| Compound | System | Method | Remark | +2/+1 CTL referenced to the 4H-SiC VBM [eV] | +1/0 CTL referenced to the 4H-SiC VBM [eV] |
|---|---|---|---|---|---|
| C interstitial near the SiO2/4H-SiC(11-20) interface | 0.7 Å into amorphous SiO2 from interface 2, bonded to 1 C + 1 O at charge +2 and to 1 O + 2 Si at charge -2 | HISS | one site in one model; a metastable level in HSE06; includes a wider rearrangement of the stack; the same calculation in HSE06 missed its lab check | 2.03 | 0.52 |